Calculated properties

Within MACE-MPA-0 (machine-learned potential), ordered Sr0.5Ca1.5GeO4 [Pm] is found to have a cell volume per atom of 12.7 Å³/atom.
Within GGA-PBEsol, CuNbTaHf [F-43m] (in the HfTaNbIr lattice) is found to have an e-ph coupling constant of 0.468 and a mean free path le of conduction electrons at 300 K of 4.168 nm.
Within LDA (VWN), ordered Fe3Al0.5Ga0.5Si2 [I4/mmm] is found to have an average DOS within approximately ±0.4 eV of the Fermi level of 0.634 states/eV per atom.
Within HSE, Tl3TeBr [C2/m] (in the Tl3TeCl lattice) is found to have a calculated minimum vertical band gap of 1.205 eV.
HfFe5S6 [P-31m] was studied in r²SCAN (remark: not the ground state), where its net spin moment equals 0.50 μ_B/atom.
Within GGA-PBEsol, ordered Sr0.5Ca0.5CdSn [P3m1] (in the SrCaZn2Sn2 lattice) is found to have an average DOS within approximately ±0.2 eV of the Fermi level of 0.092 states/eV per atom.
Ga3AlN4 [R3m] (+0.8% uniaxial strain along [11-20]) was studied in r²SCAN, where its cell volume per atom equals 11.2 Å³/atom.
Within GGA-PBEsol, Al7Ag [P-1] (remark: without LO-TO splitting) is found to have a top zone-centre optical mode of 317 1/cm.
PbTa2O6 [P4/mmm] (+2.25% uniaxial strain along [001], other dimensions held) was studied in WC, where its calculated minimum vertical band gap equals 2.482 eV.
Within PET-OMat-S (machine-learned potential), GaMnInF6 [P312] (+1.5% equibiaxial strain in (0001)) is found to have a lowest optical phonon frequency at Γ (imaginary shown as negative) of 55.97 1/cm.
CsAgOsO4 [I-4] (on the lattice of CsNaOsO4) was studied in r²SCAN+D3(BJ) (remark: doubtful), where its static dielectric constant κ equals 6.5.
double perovskite TaAlSr2O6 (-1.2% [001] uniaxial strain) was studied in r²SCAN, where its cell volume per atom equals 11.7 Å³/atom.